DFT results

[HSE06 ΔSCF on r2SCAN+rVV10 geometries] monoclinic HfO2(-111) hydroxylated to 2.3 bridged and 2.3 terminal OH groups/nm², Hf atom (in Br2HHfO; bonded to O and 2 Br, and to 3 O of the surface) of the adsorbed product of the step O-HfBr3* + H2O → O-HfBr2(OH)* + HBr (earlier: HfBr4 binds at O-H and loses Br as HBr), areal coverage of 0.76 per square nanometer (remark: its lab check passed, but had no case like this; the product may have lower forms; less sure for a transition metal in a compound): XPS chemical shift of Hf 4f7/2 from the substrate component = 0.42 eV